First-principles data

DFT (PBE) run on TbV6Ge6 [P6/mmm] finished: cell volume per atom = 15.6 Å³/atom
MACE-MPA-0 (machine-learned potential) run on Sn3ZnS4 [P3m1] finished: cell volume per atom = 31.9 Å³/atom
revPBE run on face-centered cubic Ta finished: N(E) within ~0.2 eV of EF = 1.229 states/eV per atom, average vF = 5.463 10⁵ m/s
PET-OMAD-S (machine-learned potential) run on Hf2TiNbN4 [Pmn21] finished: bulk modulus B = 258 GPa
HSE06+D3(BJ)-ATM run on h-ScN finished: theoretical band gap Eg = 1.50 eV [lab value: ScN (Fm-3m): band gap = 0.9 eV]
MACE-MPA-0 (machine-learned potential) run on TaWN2 [Cm] (remark: doubtful: it relaxed to a cell whose proportions differ from the given one's by over 8%) finished: cell volume per atom = 12.1 Å³/atom
HSE06 hybrid DFT run on Ge3TiO8 [P2/m] finished: theoretical band gap Eg = 3.10 eV
LAK run on AuGaSTe [R3m, no. 160] finished: N(E) within ~0.2 eV of EF = 0.086 states/eV per atom
r2SCAN meta-GGA run on SnPb2SeTe2 [P-3m1, no. 164], uniaxial strain ∥ [11-20]: +2.4% finished: strain energy per atom = 3.037 meV atom⁻¹, axial stress under uniaxial loading (tensile positive) = 1.273 GPa
TPSS run on tetragonal ZrO2 (remark: doubtful: it includes the strain energy of another functional's geometry) finished: relative energy vs. the P21/c polymorph = 26.34 meV atom⁻¹
DFT (PBEsol) run on Hg2ZnSTe2 [Imm2, no. 44] (remark: without LO-TO splitting) finished: top zone-centre optical mode = 231 cm⁻¹
r2SCAN meta-GGA run on Ni2GeSi [Pmc21] finished: N(E) within ~0.2 eV of EF = 0.266 states/eV per atom